Calculated properties

formula	case	theory	remark	energy of the heaped or upright form less the flat-lying form [eV]
4-atom indium nucleus on the clean α-Al2O3(0001) surface	unreacted on the surface	GGA-PBEsol	the same calculation in r2SCAN+rVV10 missed its lab check; the flat form isn't level	0.55
a 6-atom Al cluster on bare TiN(111), ending in Ti	unreacted with the surface	r2SCAN+rVV10	this method missed its lab check; a larger cell may hold a lower, longer shape; the slab's magnetism may be an artefact	1.16